[r²SCAN] platinum monogermanide [C2/m]: elastic modulus c46 = -35.1 GPa
[r²SCAN] strontium gallium sulfide [I422]: elastic modulus c11 = 59.2 GPa, elastic modulus c12 = 23.6 GPa, elastic modulus c13 = 18.7 GPa, elastic modulus c33 = 122 GPa, elastic modulus c44 = 23.8 GPa, elastic modulus c66 = 20.3 GPa
[r2SCAN+rVV10] Tb6IrI10 [P-1]: elastic modulus c45 = 1.2 GPa, elastic modulus c46 = -1.3 GPa, elastic modulus c56 = -0.2 GPa
[r²SCAN] L12 zirconium trialuminide [Pm-3m]: elastic modulus c11 = 197 GPa, elastic modulus c12 = 67.9 GPa, elastic modulus c44 = 79.6 GPa
[r2SCAN+rVV10] BaIn3Bi [I4mm] (remark: elastically unstable): elastic modulus c11 = 36.7 GPa, elastic modulus c12 = 42.1 GPa, elastic modulus c13 = 32.0 GPa, elastic modulus c33 = 52.8 GPa, elastic modulus c44 = -2.0 GPa, elastic modulus c66 = 10.9 GPa
[r²SCAN] Ag4Al3 [P-1]: elastic modulus c24 = 1.7 GPa, elastic modulus c25 = 7.2 GPa, elastic modulus c26 = -2.8 GPa, elastic modulus c34 = 7.3 GPa, elastic modulus c35 = -0.7 GPa, elastic modulus c36 = 12.8 GPa
[r²SCAN] YGe3 [Cmcm]: elastic modulus c44 = 58.3 GPa, elastic modulus c55 = 72.5 GPa, elastic modulus c66 = 54.8 GPa
[r²SCAN] NiAs-type titanium monoantimonide: elastic modulus c11 = 132 GPa, elastic modulus c12 = 65.8 GPa, elastic modulus c13 = 82.1 GPa, elastic modulus c33 = 134 GPa, elastic modulus c44 = 95.2 GPa
[r2SCAN+rVV10] LaSbS3 [P2_1/c]: elastic modulus c44 = 13.9 GPa, elastic modulus c55 = 18.0 GPa, elastic modulus c66 = 27.3 GPa, elastic modulus c15 = -5.6 GPa, elastic modulus c25 = 1.2 GPa, elastic modulus c35 = -6.5 GPa
[r²SCAN] HfZr3Al8 [R3m]: elastic modulus c11 = 262 GPa, elastic modulus c12 = 52.2 GPa, elastic modulus c13 = 56.1 GPa, elastic modulus c33 = 260 GPa, elastic modulus c44 = 108 GPa, elastic modulus c14 = 4.9 GPa
[r²SCAN] Rb5PuO6 [C2/m]: elastic modulus c11 = 71.4 GPa, elastic modulus c12 = 29.1 GPa, elastic modulus c13 = 21.9 GPa, elastic modulus c22 = 63.5 GPa, elastic modulus c23 = 9.0 GPa, elastic modulus c33 = 73.4 GPa
[r2SCAN+rVV10] ZnAl4S7 [Pmn2_1]: elastic modulus c11 = 58.7 GPa, elastic modulus c12 = 17.5 GPa, elastic modulus c13 = 7.2 GPa, elastic modulus c22 = 54.6 GPa, elastic modulus c23 = 8.2 GPa, elastic modulus c33 = 83.7 GPa
[r²SCAN] Ta3NbMn4 [Pmmm]: elastic modulus c44 = 183 GPa, elastic modulus c55 = 94.0 GPa, elastic modulus c66 = 94.3 GPa
[r²SCAN] MgTi3N [Cmcm]: elastic modulus c11 = 286 GPa, elastic modulus c12 = 47.2 GPa, elastic modulus c13 = 72.3 GPa, elastic modulus c22 = 110 GPa, elastic modulus c23 = 88.2 GPa, elastic modulus c33 = 214 GPa
[r2SCAN+rVV10] rocksalt lead monoselenide [Fm-3m]: elastic modulus c11 = 139 GPa, elastic modulus c12 = 12.4 GPa, elastic modulus c44 = 17.9 GPa; vs lab value: C11 123.7 GPa (rock salt, 298 K), C12 19.3 GPa (rock salt, 298 K), C44 15.91 GPa (298 K)
[r2SCAN+rVV10] C14H19NO5 [P1]: elastic modulus c24 = 1.0 GPa, elastic modulus c25 = -1.9 GPa, elastic modulus c26 = 0.3 GPa, elastic modulus c34 = 0.8 GPa, elastic modulus c35 = -3.1 GPa, elastic modulus c36 = -3.0 GPa
[r²SCAN] HfZr2Ru5Si2 [P4/mbm]: elastic modulus c11 = 363 GPa, elastic modulus c12 = 130 GPa, elastic modulus c13 = 157 GPa, elastic modulus c33 = 348 GPa, elastic modulus c44 = 124 GPa, elastic modulus c66 = 140 GPa
[r²SCAN] TiV2W2 [P2_1/m]: elastic modulus c44 = 77.0 GPa, elastic modulus c55 = 76.2 GPa, elastic modulus c66 = 61.4 GPa, elastic modulus c15 = 16.4 GPa, elastic modulus c25 = -4.9 GPa, elastic modulus c35 = 0.1 GPa
[r²SCAN] Sc3Re2Si4 [C2/c]: elastic modulus c11 = 269 GPa, elastic modulus c12 = 81.2 GPa, elastic modulus c13 = 109 GPa, elastic modulus c22 = 252 GPa, elastic modulus c23 = 88.0 GPa, elastic modulus c33 = 302 GPa
[r2SCAN+rVV10] C6H11O5N [P1]: elastic modulus c24 = -3.6 GPa, elastic modulus c25 = -0.2 GPa, elastic modulus c26 = -2.7 GPa, elastic modulus c34 = 1.6 GPa, elastic modulus c35 = 2.5 GPa, elastic modulus c36 = 3.1 GPa
[r²SCAN] Ti2RhPt9 [P4/mmm]: elastic modulus c11 = 353 GPa, elastic modulus c12 = 209 GPa, elastic modulus c13 = 201 GPa, elastic modulus c33 = 356 GPa, elastic modulus c44 = 120 GPa, elastic modulus c66 = 136 GPa
[r²SCAN] Sr2RuSbO6 [P2_1/c]: elastic modulus c44 = 67.8 GPa, elastic modulus c55 = 64.5 GPa, elastic modulus c66 = 45.8 GPa, elastic modulus c15 = 7.6 GPa, elastic modulus c25 = -10.2 GPa, elastic modulus c35 = 6.8 GPa
[r2SCAN+U] BaFe2(P2O7)2 [C2/c]: elastic modulus c46 = 12.2 GPa
[r²SCAN] ScFeRu4Ga2 [P4/mmm]: elastic modulus c11 = 356 GPa, elastic modulus c12 = 109 GPa, elastic modulus c13 = 161 GPa, elastic modulus c33 = 300 GPa, elastic modulus c44 = 125 GPa, elastic modulus c66 = 75.1 GPa